DFT results

* Pb2ZrTiO6 (Fm-3m): PBEsol highest zone-centre vibration of the computed cell 821.5 cm⁻¹